First-principles data

Calculations on AlBiO6Sc2 [R3, #146] (+2.25% shear strain between [11-20] and [0001]) with GGA-PBE yield a mean electron mass of 0.91 electron masses.